Simulation summary

At the r²SCAN+SOC level, electrons in Na2SrP4O12 in P4/nbm shows a Seebeck coefficient at 900 K and a carrier concentration of 1e+18 cm⁻³ of -552 μV K⁻¹, a Seebeck coefficient at 900 K and a carrier concentration of 1e+19 cm⁻³ of -355 μV K⁻¹ and a Seebeck coefficient at 900 K and a carrier concentration of 1e+20 cm⁻³ of -172 μV K⁻¹. According to HSE06+SOC, hole-type charge carriers in K<sub>2</sub>SiO<sub>2</sub>(NH<sub>2</sub>)<sub>2</sub> in P2<sub>1</sub>/c, #14 (remark: The holes are so heavy that they may hop rather than move in bands, which the calculation assumes) has a Seebeck coefficient at 900 K and a carrier concentration of 1e+18 cm⁻³ of 852 μV K⁻¹, a Seebeck coefficient at 900 K and a carrier concentration of 1e+19 cm⁻³ of 654 μV K⁻¹, a Seebeck coefficient at 900 K and a carrier concentration of 1e+20 cm⁻³ of 455 μV K⁻¹ and a Seebeck coefficient at 900 K and a carrier concentration of 1e+21 cm⁻³ of 255 μV K⁻¹. At the r²SCAN+SOC level, mobile electrons in AgAsTeO<sub>6</sub> in P-31c, #163 (remark: The undoped crystal's own electrons and holes change the coefficient by 10 μV/K or more up to 10¹⁸ per cm³ at 900 K, and the second set's often at heavier doping and lower temperature too. Those values hang on the gap, and on giving electrons and holes the same relaxation time. r2SCAN usually makes a gap too narrow. HSE06 gives these bands a gap of 2.06 eV) shows a Seebeck coefficient at 900 K and a carrier concentration of 1e+18 cm⁻³ of -358 μV K⁻¹, a Seebeck coefficient at 900 K and a carrier concentration of 1e+19 cm⁻³ of -307 μV K⁻¹ and a Seebeck coefficient at 900 K and a carrier concentration of 1e+20 cm⁻³ of -136 μV K⁻¹. According to HSE06+SOC, mobile electrons in CuMg<sub>2</sub>InSe<sub>4</sub> in Cm, #8 has a Seebeck coefficient at 900 K and a carrier concentration of 1e+18 cm⁻³ of -404 μV K⁻¹, a Seebeck coefficient at 900 K and a carrier concentration of 1e+19 cm⁻³ of -218 μV K⁻¹ and a Seebeck coefficient at 900 K and a carrier concentration of 1e+20 cm⁻³ of -83 μV K⁻¹.